Relaxed structures from a DFT study of these cases:
- a 2-atom Cu cluster on Si(100)-(2×1), with one NH2 and one H on each dimer, and every NH2 on the same side of the row
- a single Cu adatom on Si(100)-(2×1), with one NH2 and one H on each dimer, and every NH2 on the same side of the row
- a 3-atom Cu cluster on Si(100)-(2×1), with one NH2 and one H on each dimer, and every NH2 on the same side of the row
- a 4-atom Cu cluster on Si(100)-(2×1), with one NH2 and one H on each dimer, and every NH2 on the same side of the row
- a 5-atom Cu cluster on Si(100)-(2×1), with one NH2 and one H on each dimer, and every NH2 on the same side of the row
- a 6-atom Cu cluster on Si(100)-(2×1), with one NH2 and one H on each dimer, and every NH2 on the same side of the row

They can include metastable forms and reference structures, such as a clean host or a free molecule. Learned potentials proposed many of the starting structures, and made any amorphous part.

A slab (Cu2H28N4Si56), relaxed in r2SCAN+rVV10 with the first 32 atoms held:
90
Lattice="10.8715 0 0 0 10.8715 0 0 0 29.7" pbc="T T F"
H 0.806 0.806 2.006
H 6.239 0.804 2
H 1.912 1.912 2.006
H 7.35 1.914 2
H 3.524 3.524 2.006
H 8.957 3.522 2
H 4.63 4.63 2.006
H 10.068 4.632 2
H 0.804 6.239 2
H 6.242 6.242 2.006
H 7.348 7.348 2.006
H 1.914 7.35 2
H 3.522 8.957 2
H 8.959 8.959 2.006
H 4.632 10.068 2
H 10.066 10.066 2.006
Si 0 0 2.928
Si 5.436 0 2.928
Si 2.718 2.718 2.928
Si 8.154 2.718 2.928
Si 0 5.436 2.928
Si 5.436 5.436 2.928
Si 2.718 8.154 2.928
Si 8.154 8.154 2.928
Si 4.077 1.359 4.287
Si 9.513 1.359 4.287
Si 1.359 4.077 4.287
Si 6.795 4.077 4.287
Si 4.077 6.795 4.287
Si 9.513 6.795 4.287
Si 1.359 9.513 4.287
Si 6.795 9.513 4.287
Si 8.14 0.015 5.627
Si 5.462 2.695 5.632
Si 10.841 2.746 5.649
Si 2.687 5.443 5.639
Si 8.184 5.409 5.643
Si 0.002 8.147 5.632
Si 5.418 8.196 5.635
Si 2.725 10.856 5.641
Si 1.338 1.356 6.929
Si 4.079 4.053 6.925
Si 6.805 6.79 6.929
Si 9.501 9.514 6.917
Si 6.831 1.378 7.052
Si 9.507 4.08 7.093
Si 1.303 6.804 7.095
Cu 3.95 6.883 7.126
Si 4.052 9.515 7.069
Si 10.823 0.016 8.237
Si 2.696 2.72 8.231
Si 8.166 8.152 8.235
Si 5.498 5.355 8.25
Si 5.43 0.052 8.432
Si 8.171 2.705 8.484
Si 10.857 5.425 8.497
Si 2.606 8.209 8.57
Cu 4.592 9.014 9.575
Si 9.593 1.299 9.745
Si 3.981 1.421 9.706
Si 1.438 4.008 9.723
Si 4.157 6.648 9.713
Si 9.439 6.88 9.733
Si 6.925 9.481 9.722
Si 6.749 4.086 9.757
Si 1.157 9.627 9.782
Si 2.197 0.51 10.943
Si 4.921 3.186 10.939
Si 7.654 5.925 10.91
Si 0.512 2.242 10.97
Si 3.23 4.905 10.97
Si 5.973 7.638 10.988
Si 10.273 8.676 11
Si 8.642 10.438 11.021
H 2.596 0.136 12.337
H 5.312 2.788 12.331
H 7.991 5.608 12.336
H 10.694 8.289 12.385
N 8.277 0.089 12.639
N 0.198 2.754 12.608
N 2.928 5.441 12.602
N 5.654 8.097 12.636
H 7.776 0.963 12.731
H 10.581 3.634 12.713
H 2.421 6.312 12.695
H 5.12 8.944 12.777
H 10.638 2.065 13.212
H 2.507 4.75 13.213
H 5.288 7.367 13.235
H 7.864 10.27 13.253

A slab (Cu2H28N4Si56), relaxed in r2SCAN+rVV10 with the first 32 atoms held:
90
Lattice="10.8715 0 0 0 10.8715 0 0 0 29.7" pbc="T T F"
H 0.806 0.806 2.006
H 6.239 0.804 2
H 1.912 1.912 2.006
H 7.35 1.914 2
H 3.524 3.524 2.006
H 8.957 3.522 2
H 4.63 4.63 2.006
H 10.068 4.632 2
H 0.804 6.239 2
H 6.242 6.242 2.006
H 7.348 7.348 2.006
H 1.914 7.35 2
H 3.522 8.957 2
H 8.959 8.959 2.006
H 4.632 10.068 2
H 10.066 10.066 2.006
Si 0 0 2.928
Si 5.436 0 2.928
Si 2.718 2.718 2.928
Si 8.154 2.718 2.928
Si 0 5.436 2.928
Si 5.436 5.436 2.928
Si 2.718 8.154 2.928
Si 8.154 8.154 2.928
Si 4.077 1.359 4.287
Si 9.513 1.359 4.287
Si 1.359 4.077 4.287
Si 6.795 4.077 4.287
Si 4.077 6.795 4.287
Si 9.513 6.795 4.287
Si 1.359 9.513 4.287
Si 6.795 9.513 4.287
Si 8.149 0.032 5.637
Si 5.44 2.715 5.629
Si 10.846 2.747 5.649
Si 2.704 5.448 5.625
Si 8.182 5.408 5.644
Si 0.017 8.13 5.634
Si 5.399 8.167 5.638
Si 2.736 10.867 5.644
Si 1.365 1.38 6.93
Si 4.068 4.079 6.914
Si 6.801 6.784 6.932
Si 9.526 9.509 6.93
Si 1.332 6.752 7.042
Si 6.79 1.417 7.082
Si 9.511 4.083 7.089
Si 4.08 9.541 7.068
Cu 6.697 9.652 7.108
Si 0.01 0.008 8.219
Si 2.698 2.767 8.247
Si 5.446 5.403 8.217
Si 8.203 8.113 8.268
Si 2.653 8.156 8.411
Si 8.159 2.734 8.485
Si 0.01 5.42 8.485
Si 5.404 0.126 8.573
Cu 4.583 8.999 9.521
Si 9.601 1.295 9.684
Si 6.714 4.147 9.735
Si 4.122 6.671 9.672
Si 9.494 6.842 9.747
Si 1.303 9.604 9.708
Si 3.957 1.554 9.786
Si 1.432 4.02 9.758
Si 6.939 9.458 9.763
Si 2.192 0.529 10.94
Si 0.465 2.238 10.946
Si 7.659 5.942 10.899
Si 10.405 8.657 10.932
Si 4.91 3.315 10.994
Si 3.192 4.988 11.004
Si 5.939 7.618 10.976
Si 8.742 10.398 10.96
H 2.563 0.137 12.336
H 7.96 5.629 12.332
H 10.794 8.27 12.329
H 5.287 2.91 12.389
N 10.724 2.715 12.498
N 5.301 7.993 12.542
N 8.462 0.071 12.598
N 2.867 5.577 12.623
H 7.796 0.826 12.703
H 2.026 6.129 12.746
H 4.553 7.389 12.867
H 10.204 2.011 13.009
H 0.446 3.247 13.117
H 5.929 8.227 13.297
H 8.265 10.234 13.291
H 2.94 4.907 13.375

A slab (Cu2H28N4Si56), relaxed in PBEsol with the first 32 atoms held:
90
Lattice="10.8715 0 0 0 10.8715 0 0 0 29.7" pbc="T T F"
H 0.806 0.806 2.006
H 6.239 0.804 2
H 1.912 1.912 2.006
H 7.35 1.914 2
H 3.524 3.524 2.006
H 8.957 3.522 2
H 4.63 4.63 2.006
H 10.068 4.632 2
H 0.804 6.239 2
H 6.242 6.242 2.006
H 7.348 7.348 2.006
H 1.914 7.35 2
H 3.522 8.957 2
H 8.959 8.959 2.006
H 4.632 10.068 2
H 10.066 10.066 2.006
Si 0 0 2.928
Si 5.436 0 2.928
Si 2.718 2.718 2.928
Si 8.154 2.718 2.928
Si 0 5.436 2.928
Si 5.436 5.436 2.928
Si 2.718 8.154 2.928
Si 8.154 8.154 2.928
Si 4.077 1.359 4.287
Si 9.513 1.359 4.287
Si 1.359 4.077 4.287
Si 6.795 4.077 4.287
Si 4.077 6.795 4.287
Si 9.513 6.795 4.287
Si 1.359 9.513 4.287
Si 6.795 9.513 4.287
Si 2.734 0.002 5.643
Si 8.148 0.031 5.631
Si 5.437 2.713 5.625
Si 10.844 2.751 5.645
Si 2.702 5.448 5.62
Si 8.185 5.412 5.642
Si 0.014 8.128 5.632
Si 5.398 8.171 5.632
Si 1.366 1.392 6.926
Si 4.064 4.077 6.906
Si 6.809 6.799 6.926
Si 9.521 9.508 6.924
Si 1.33 6.749 7.034
Si 6.795 1.415 7.068
Si 9.516 4.088 7.086
Si 4.084 9.549 7.061
Cu 6.7 9.642 7.113
Si 0.011 0.008 8.197
Si 5.458 5.399 8.189
Si 2.691 2.78 8.253
Si 8.208 8.118 8.277
Si 2.65 8.151 8.392
Si 8.163 2.734 8.468
Si 0.019 5.417 8.488
Si 5.416 0.145 8.568
Cu 4.602 8.991 9.463
Si 4.132 6.662 9.629
Si 9.608 1.297 9.655
Si 6.721 4.149 9.709
Si 9.503 6.845 9.742
Si 1.304 9.61 9.682
Si 3.958 1.559 9.772
Si 1.434 4.026 9.784
Si 6.944 9.474 9.769
Si 2.196 0.526 10.911
Si 0.467 2.218 10.936
Si 7.649 5.956 10.864
Si 10.41 8.67 10.909
Si 4.919 3.322 10.967
Si 3.22 4.999 10.992
Si 5.928 7.619 10.95
Si 8.762 10.411 10.951
H 2.564 0.127 12.318
H 7.937 5.637 12.311
H 10.808 8.287 12.317
H 5.301 2.919 12.373
N 10.69 2.62 12.499
N 5.249 7.939 12.516
N 8.525 0.106 12.596
N 2.981 5.64 12.616
H 7.818 0.835 12.72
H 2.153 6.222 12.761
H 4.527 7.266 12.81
H 10.132 1.877 12.935
H 0.414 3.085 13.182
H 5.858 8.198 13.289
H 8.402 10.264 13.315
H 3.064 4.974 13.384

A slab (Cu2H28N4Si56), relaxed in rev-vdW-DF2 with the first 32 atoms held:
90
Lattice="10.8715 0 0 0 10.8715 0 0 0 29.7" pbc="T T F"
H 0.806 0.806 2.006
H 6.239 0.804 2
H 1.912 1.912 2.006
H 7.35 1.914 2
H 3.524 3.524 2.006
H 8.957 3.522 2
H 4.63 4.63 2.006
H 10.068 4.632 2
H 0.804 6.239 2
H 6.242 6.242 2.006
H 7.348 7.348 2.006
H 1.914 7.35 2
H 3.522 8.957 2
H 8.959 8.959 2.006
H 4.632 10.068 2
H 10.066 10.066 2.006
Si 0 0 2.928
Si 5.436 0 2.928
Si 2.718 2.718 2.928
Si 8.154 2.718 2.928
Si 0 5.436 2.928
Si 5.436 5.436 2.928
Si 2.718 8.154 2.928
Si 8.154 8.154 2.928
Si 4.077 1.359 4.287
Si 9.513 1.359 4.287
Si 1.359 4.077 4.287
Si 6.795 4.077 4.287
Si 4.077 6.795 4.287
Si 9.513 6.795 4.287
Si 1.359 9.513 4.287
Si 6.795 9.513 4.287
Si 8.163 0.04 5.617
Si 5.466 2.667 5.631
Si 10.831 2.744 5.67
Si 8.171 5.419 5.655
Si 2.687 5.452 5.663
Si 0.013 8.127 5.653
Si 5.394 8.202 5.685
Si 2.729 10.865 5.669
Si 4.052 4.017 6.918
Si 6.776 6.793 6.944
Si 9.505 9.509 6.943
Si 1.324 1.347 6.973
Si 6.769 1.287 7.013
Si 9.45 4.051 7.122
Si 1.28 6.744 7.102
Si 3.959 9.49 7.166
Cu 6.184 10.097 7.785
Si 5.439 5.356 8.214
Si 2.651 2.736 8.304
Si 8.08 8.206 8.291
Si 10.864 10.831 8.317
Si 8.059 2.638 8.441
Si 10.771 5.442 8.519
Si 2.597 8.111 8.527
Si 4.64 10.286 9.455
Si 4.109 6.625 9.641
Si 9.487 1.255 9.721
Si 1.327 4.026 9.789
Si 6.682 4.074 9.76
Si 9.339 6.875 9.803
Si 3.794 1.515 9.949
Si 1.254 9.573 9.911
Si 6.815 9.382 9.989
Cu 3.562 8.852 10.851
Si 0.244 2.318 11.032
Si 3.156 4.951 10.997
Si 7.614 5.819 11.049
Si 5.849 7.477 10.998
Si 4.871 3.263 11.056
Si 10.293 8.641 11.06
Si 8.64 10.397 11.096
Si 1.966 0.634 11.157
H 8.061 5.398 12.423
N 4.747 7.964 12.373
H 5.262 2.929 12.478
N 10.397 2.916 12.509
H 10.662 8.215 12.464
H 2.307 0.296 12.59
N 2.85 5.561 12.646
N 8.38 0.138 12.732
H 7.625 0.819 12.838
H 1.993 6.112 12.753
H 4.241 7.161 12.787
H 9.845 2.231 13.032
H 0.092 3.481 13.14
H 5.113 8.569 13.112
H 2.87 4.851 13.38
H 8.318 10.321 13.482

A slab (Cu4H28N4Si56), relaxed in r2SCAN+rVV10 with the first 32 atoms held:
92
Lattice="10.8715 0 0 0 10.8715 0 0 0 29.7" pbc="T T F"
H 0.806 0.806 2.006
H 6.239 0.804 2
H 1.912 1.912 2.006
H 7.35 1.914 2
H 3.524 3.524 2.006
H 8.957 3.522 2
H 4.63 4.63 2.006
H 10.068 4.632 2
H 0.804 6.239 2
H 6.242 6.242 2.006
H 7.348 7.348 2.006
H 1.914 7.35 2
H 3.522 8.957 2
H 8.959 8.959 2.006
H 4.632 10.068 2
H 10.066 10.066 2.006
Si 0 0 2.928
Si 5.436 0 2.928
Si 2.718 2.718 2.928
Si 8.154 2.718 2.928
Si 0 5.436 2.928
Si 5.436 5.436 2.928
Si 2.718 8.154 2.928
Si 8.154 8.154 2.928
Si 4.077 1.359 4.287
Si 9.513 1.359 4.287
Si 1.359 4.077 4.287
Si 6.795 4.077 4.287
Si 4.077 6.795 4.287
Si 9.513 6.795 4.287
Si 1.359 9.513 4.287
Si 6.795 9.513 4.287
Si 8.15 0.018 5.647
Si 5.46 2.694 5.648
Si 8.175 5.413 5.647
Si 2.7 5.455 5.634
Si 5.43 8.164 5.618
Si 2.716 10.861 5.647
Si 10.848 2.729 5.652
Si 0.012 8.152 5.659
Si 4.063 4.069 6.926
Si 6.798 6.801 6.928
Si 1.29 1.308 6.967
Si 4.102 9.509 7.013
Si 9.552 9.569 6.975
Si 6.808 1.354 7.072
Si 9.509 4.077 7.084
Si 1.372 6.796 7.06
Si 2.689 2.684 8.214
Si 5.452 5.41 8.238
Si 8.158 8.185 8.223
Si 2.725 8.204 8.393
Si 0.044 10.818 8.449
Si 5.423 10.854 8.43
Si 8.153 2.709 8.484
Si 0.013 5.455 8.459
Cu 2.153 10.423 9.617
Si 3.872 1.282 9.671
Si 1.409 3.978 9.701
Si 6.706 4.105 9.734
Si 9.533 6.987 9.687
Cu 0.517 8.745 9.704
Si 6.812 9.417 9.708
Si 9.545 1.311 9.786
Si 4.177 6.667 9.759
Cu 2.781 8.345 10.644
Si 4.868 3.09 10.915
Si 3.21 4.857 10.93
Si 7.741 5.932 10.88
Si 5.987 7.582 10.99
Si 8.386 10.551 11.032
Si 0.343 2.383 11.097
Si 9.973 8.813 11.504
Si 1.948 0.665 11.596
Si 1.304 9.334 12.2
H 5.225 2.754 12.329
H 8.135 5.569 12.284
N 7.569 0.357 12.406
H 10.145 4.01 12.463
H 2.952 1.164 12.588
N 10.822 3.262 12.576
N 2.642 5.334 12.616
Cu 2.179 7.256 12.617
H 9.442 7.891 12.562
N 5.583 7.799 12.675
H 6.824 10.704 12.841
H 1.868 4.721 12.89
H 4.795 8.388 12.917
H 8.086 0.883 13.095
H 3.385 5.199 13.299
H 6.341 7.921 13.333
H 10.548 2.703 13.374

A slab (Cu5H28N4Si56, net moment 1 μB), relaxed in r2SCAN+rVV10 with the first 32 atoms held:
93
Lattice="10.8715 0 0 0 10.8715 0 0 0 29.7" pbc="T T F"
H 0.806 0.806 2.006
H 6.239 0.804 2
H 1.912 1.912 2.006
H 7.35 1.914 2
H 3.524 3.524 2.006
H 8.957 3.522 2
H 4.63 4.63 2.006
H 10.068 4.632 2
H 0.804 6.239 2
H 6.242 6.242 2.006
H 7.348 7.348 2.006
H 1.914 7.35 2
H 3.522 8.957 2
H 8.959 8.959 2.006
H 4.632 10.068 2
H 10.066 10.066 2.006
Si 0 0 2.928
Si 5.436 0 2.928
Si 2.718 2.718 2.928
Si 8.154 2.718 2.928
Si 0 5.436 2.928
Si 5.436 5.436 2.928
Si 2.718 8.154 2.928
Si 8.154 8.154 2.928
Si 4.077 1.359 4.287
Si 9.513 1.359 4.287
Si 1.359 4.077 4.287
Si 6.795 4.077 4.287
Si 4.077 6.795 4.287
Si 9.513 6.795 4.287
Si 1.359 9.513 4.287
Si 6.795 9.513 4.287
Si 5.463 2.699 5.638
Si 10.861 2.719 5.645
Si 8.167 5.435 5.632
Si 2.709 5.451 5.642
Si 0.015 8.141 5.647
Si 2.712 10.859 5.638
Si 8.134 0.011 5.654
Si 5.414 8.184 5.654
Si 4.094 4.077 6.935
Si 6.808 6.813 6.944
Si 1.33 1.323 6.975
Si 9.503 4.072 7.021
Si 9.488 9.486 6.966
Si 6.784 1.353 7.077
Si 1.382 6.805 7.056
Si 4.039 9.526 7.056
Si 2.748 2.688 8.236
Si 5.445 5.468 8.252
Si 8.166 8.107 8.335
Si 10.796 10.851 8.322
Si 8.165 2.733 8.429
Si 0.089 5.342 8.377
Si 5.421 10.822 8.447
Si 2.721 8.169 8.48
Cu 7.599 10.192 9.232
Si 9.564 6.713 9.637
Si 1.489 3.993 9.694
Si 6.732 4.139 9.692
Si 4.262 6.845 9.742
Si 9.464 1.295 9.769
Si 3.989 1.425 9.784
Cu 5.893 8.641 9.782
Si 1.281 9.572 9.76
Cu 5.782 0.077 10.765
Cu 8.179 8.269 10.807
Si 0.439 2.264 10.939
Si 3.232 5.013 10.942
Si 2.148 0.53 10.969
Si 4.936 3.271 10.952
Si 7.878 5.725 11.003
Si 10.677 8.285 11.077
Cu 8.186 0.231 11.346
Si 6.151 7.331 11.664
H 0.515 7.439 12.093
H 8.426 5.17 12.277
H 2.508 0.171 12.378
H 5.321 2.965 12.367
Si 6.712 9.575 12.439
N 10.851 2.868 12.497
N 2.588 5.3 12.533
H 1.634 5.637 12.549
Si 9.198 9.499 12.569
H 0.703 3.323 13.041
N 5.376 6.596 13.037
H 10.291 2.264 13.084
H 3.172 5.893 13.112
H 5.585 5.622 13.219
H 5.424 7.137 13.891
N 9.647 8.987 14.141
H 10.569 8.643 14.358
H 9.102 9.216 14.957

A slab (Cu6H28N4Si56), relaxed in r2SCAN+rVV10 with the first 32 atoms held:
94
Lattice="10.8715 0 0 0 10.8715 0 0 0 29.7" pbc="T T F"
H 0.806 0.806 2.006
H 6.239 0.804 2
H 1.912 1.912 2.006
H 7.35 1.914 2
H 3.524 3.524 2.006
H 8.957 3.522 2
H 4.63 4.63 2.006
H 10.068 4.632 2
H 0.804 6.239 2
H 6.242 6.242 2.006
H 7.348 7.348 2.006
H 1.914 7.35 2
H 3.522 8.957 2
H 8.959 8.959 2.006
H 4.632 10.068 2
H 10.066 10.066 2.006
Si 0 0 2.928
Si 5.436 0 2.928
Si 2.718 2.718 2.928
Si 8.154 2.718 2.928
Si 0 5.436 2.928
Si 5.436 5.436 2.928
Si 2.718 8.154 2.928
Si 8.154 8.154 2.928
Si 4.077 1.359 4.287
Si 9.513 1.359 4.287
Si 1.359 4.077 4.287
Si 6.795 4.077 4.287
Si 4.077 6.795 4.287
Si 9.513 6.795 4.287
Si 1.359 9.513 4.287
Si 6.795 9.513 4.287
Si 8.148 0.001 5.619
Si 5.439 2.684 5.643
Si 2.717 5.416 5.64
Si 8.177 5.418 5.617
Si 0.027 8.132 5.622
Si 2.724 0.022 5.681
Si 10.869 2.739 5.658
Si 5.395 8.204 5.672
Si 6.793 6.78 6.893
Si 9.533 9.508 6.911
Si 6.795 1.315 7.018
Si 1.41 1.442 7.015
Si 4.009 3.982 6.968
Si 9.508 4.096 7.047
Si 1.357 6.772 7.015
Si 4.099 9.604 7.14
Si 5.459 5.342 8.147
Si 0 0.033 8.22
Si 8.184 8.114 8.198
Si 8.109 2.721 8.372
Si 10.863 5.47 8.436
Si 2.625 8.189 8.415
Si 2.8 2.658 8.532
Si 5.469 0.21 8.661
Si 9.54 1.344 9.633
Si 4.198 6.684 9.559
Si 6.553 3.936 9.681
Si 9.443 6.862 9.719
Cu 4.556 9.141 9.694
Si 6.92 9.387 9.666
Cu 3.145 0.586 9.755
Si 1.346 4.085 9.753
Si 1.324 9.749 9.792
Cu 4.922 2.149 9.993
Si 7.625 5.76 10.818
Si 5.99 7.528 10.935
Si 10.327 8.752 10.949
Si 8.591 10.46 10.868
Si 2.955 5.298 10.966
Cu 2.722 8.249 10.977
Si 0.146 2.506 11.055
Si 1.76 0.88 11.611
Si 4.493 3.641 11.668
Cu 3.918 10.258 11.706
Cu 5.931 0.717 11.918
N 2.353 6.575 12.116
H 8.001 5.44 12.242
H 9.347 3.66 12.305
N 7.846 0.281 12.371
H 10.642 8.398 12.374
Si 3.87 1.546 12.532
N 10.076 2.972 12.463
H 1.409 6.456 12.468
H 5.508 4.213 12.605
N 5.629 7.624 12.637
H 1.115 10.82 12.597
H 8.383 1.089 12.694
H 2.979 6.695 12.909
H 5.19 8.471 12.985
H 7.793 10.497 13.147
H 10.599 3.238 13.289
H 6.323 7.263 13.276
